First-principles data

PBE predicts that the (11-20) hexagonal PbHCl surface [P6_3/mmc] (3.9 Å film) has an ionization potential of 4.91 eV.

LDA predicts that a neutral vacancy on the potassium sublattice (16-fold site) in tetragonal K2Ga3 [I4/mmm] (30-atom cell) has a computed widest gap near the Fermi level of 0.281 eV and a computed gap between filled and empty levels of 0.000 eV.

vdW-DF2 gives the (11-20) surface of rhombohedral copper chromium disulfide (CuCrS2) [R3m] (3.5 Å film) a work function of 4.93 eV.

PBE predicts that a nitrogen-on-oxygen substitution in tetragonal manganese(IV) oxide (MnO2) [P4_2nm] (1 in 24) has a net spin moment of the cell of 1 μB and a largest spin moment on one atom of 2.224 μB.

SevenNet-0 (machine-learned potential) gives La2SOTe [I-4m2] a volume of 26.3 Å³/atom.

PET-OMat-S (machine-learned potential) predicts that the (010) orthorhombic CoAl6 surface [Immm] (9.4 Å film) has a surface energy of 1.12 J/m2.

MACE-MPA-0+D3(BJ) (machine-learned potential) predicts that Al substituting for Zn (site 3 of 4) in MgZn7O8 [Amm2] (1 in 14) has a substitution energy of -3.13 eV.

PET-OMAD-S (machine-learned potential) gives TiMoC [P3m1] a lowest optical phonon at the zone centre (negative if imaginary) of 183.1 cm⁻¹.

PBEsol predicts that a 2D form of BiSb3Se2Te4 has an electron affinity of 4.45 eV.

MACE-MPA-0 (machine-learned potential) predicts that the (100) surface of ε-Ag3Sn [Pmmn] (11.9 Å film) has a surface energy of 0.58 J/m2.

PBEsol gives a neutral arsenic antisite on the phosphorus site in tetragonal ordered AlAs0.5P0.5 [P-4m2] (32-atom cell) a mean outward shift of the defect site's first shell of neighbours of 0.064 Å and a largest shift of a host atom of 0.064 Å.

PBE predicts that the (11-20) rhombohedral germanium monotelluride surface (4.2 Å film) (remark: doubtful: it includes the strain energy of another functional's geometry) has a surface energy of 0.14 J/m2.